Calculated properties

[MACE-MPA-0 (machine-learned potential)] manganese thiochromite (I4₁/amd), manganese-site aluminum, 1 of 4 replaced: substitution energy = -0.97 eV
[GGA-PBE] InAl₂P₃ (Cm), indium-site tin, 1 of 6 replaced (remark: doubtful): substitution energy = 1.09 eV
[GGA-PBEsol] C (Ia-3), B substituting for C, 1 in 32: substitution energy = 1.38 eV
[GGA-PBEsol] Cd₅S₂SeTe₂ (Cm), sulfur-site phosphorus (site 2 of 2), 1 of 6 replaced: substitution energy = 1.66 eV
[SevenNet-l3i5 (machine-learned potential)] HfTa2C3 (P-3m1), Ti substituting for Hf, 1 in 4: substitution energy = 0.25 eV
[RPBE] CoNiSi₄ (R3̄m), silicon-site tin (10-fold site), 1 of 16 replaced (remark: doubtful: it includes the strain energy of another functional's geometry): substitution energy = 1.62 eV
[GGA-PBE] Hf₃TiC₂N₂ (P4mm), nitrogen-site sulfur (next to 2 Hf and 4 Ti), 1 of 8 replaced: substitution energy = 1.12 eV
[PET-OMat-S (machine-learned potential)] ordered Hf₀.₅Ti₀.₅Si₂ (Amm2), hafnium-site tantalum, 1 of 9 replaced: substitution energy = 0.70 eV
[MACE-MPA-0 (machine-learned potential)] ZrVS₄ (P6̄m2), sulfur-site chlorine (next to 3 Zr), biaxial ε∥ = +1% on (0001), doping level 1/16 (remark: doubtful: it includes the strain energy of another functional's geometry): substitution energy = -0.90 eV
[PET-OMat-S+D3(BJ) (machine-learned potential)] potassium tetraselenoantimonate (R3c), selenium-site sulfur (4-fold site), 1 of 16 replaced: substitution energy = -0.25 eV
[r2SCAN meta-GGA] In₂GaSb₂As (Cm), gallium-site magnesium, 1 of 6 replaced: substitution energy = 0.07 eV
[SCAN] ordered SnS₁.₂₅Se₀.₇₅ (Pm), selenium-site chlorine (site 3 of 3), 1 of 6 replaced (remark: doubtful: it includes the strain energy of another functional's geometry): substitution energy = -0.56 eV
[r2SCAN meta-GGA] Sn₂CGe (P4̄m2), germanium-site antimony, 1 of 8 replaced: substitution energy = 0.54 eV
[PW91] ordered Ge₀.₅Si₀.₅O₂ (Cmmm), silicon-site indium, 1 of 4 replaced (remark: doubtful: it includes the strain energy of another functional's geometry): substitution energy = 5.81 eV
[SevenNet-0+D3(BJ) (machine-learned potential)] ordered SnS₁.₅Te₀.₅ (Ima2), tin-site antimony (next to 4 S and 2 Te), 1 of 8 replaced: substitution energy = 0.62 eV
[DFT-LDA] TiSi₃C₄ (P3m1), carbon-site nitrogen (site 4 of 4), 1 of 16 replaced: substitution energy = -2.08 eV